First-principles data

compound  symmetry  method  lowest optical phonon frequency at Γ (imaginary shown as negative) [1/cm]
CuPt-ordered In₀.₅Ga₀.₅P  -  DFT (PBE)  64.22
BaAg2O2  I41/amd  DFT (r2SCAN)  33.70
WMoSe₂Te₂  P6̄m2  PBE+D3(BJ)  28.77
InPbO2  P4/mmm  MACE-MPA-0 (machine-learned potential)  -240.9